First-principles data

- monoclinic SnGeSe2 (P21/c, No. 14), neutral germanium antisite on the selenium site (next to 2 Ge and 1 Sn), 32-atom cell: r²SCAN+rVV10 average outward displacement of the defect's nearest neighbors 0.006 Å, maximum atomic displacement in the host lattice 0.224 Å